First-principles data

With r2SCAN meta-GGA, we obtain for monoclinic La<sub>2</sub>PtGa (P2<sub>1</sub>/m) an elastic tensor component C<sub>46</sub> of 0.6 GPa.

With r²SCAN+rVV10, we obtain for orthorhombic LaZnInSe<sub>3</sub> (Cmcm) an electron m* (∥ a) of 0.25 m₀, a m<sub>e</sub>*[010] of 0.53 m₀ and an electron mass parallel to the c-axis of 0.73 m₀.

Calculations on hexagonal Sc<sub>3</sub>Ru<sub>3</sub>Ge<sub>2</sub>As (P-62m) with r2SCAN meta-GGA yield a modulus of the ruthenium nuclear quadrupole coupling e²Qq/h of 91.6 MHz, a highest nuclear quadrupole resonance frequency of ruthenium of 26.0 MHz, a germanium electric field gradient (V<sub>zz</sub>) of 3.21 ×10²¹ V/m², a η of the EFG at Ge of 0.00, a modulus of the germanium nuclear quadrupole coupling e²Qq/h of 15.2 MHz and a highest nuclear quadrupole resonance frequency of germanium of 2.53 MHz.

Calculations on TaCrMn4 (F-43m) with r2SCAN meta-GGA yield a lightness (L*) of 80, an a* of 0.00, a CIE b* of 1 and a chroma in the CIE L*a*b* colour space of 1.